When Zr2Se3S3 (Pm, No. 6) (calculated at 300 K) is calculated with r2SCAN+rVV10, the lattice thermal conductivity along the a axis is 7.2 W m⁻¹ K⁻¹, the b-axis lattice thermal conductivity is 16 W m⁻¹ K⁻¹ and the c-axis lattice thermal conductivity is 1.3 W m⁻¹ K⁻¹.